DFT results

Q: What does DFT-r2SCAN give for an O atom (bonded to 1 In and 2 Zn; 3.04 Å from the defect) at interstitial H (charge -1; as a hydroxyl; nearest metals Zn at 2.4 Å, In at 2.6 Å, In at 2.6 Å, In at 2.9 Å and Zn at 3.2 Å) in low-density a-InGaZnO4 (ρ = 4.75 g/cm³) (remark: such values missed their lab check; a learned potential made the glass; it may ionize in a larger cell; metals trap two of the electrons, and in HSE06 such forms are almost never as stable as charge +1)?
A: The ¹⁷O quadrupolar coupling constant C_Q is 4.52 MHz and the EFG asymmetry parameter η is 0.24.